Computed values

Task: estimate the LDA result for SrAg2Al3 (space group P6/mmm).
Answer: volume per atom 19 Å³ per atom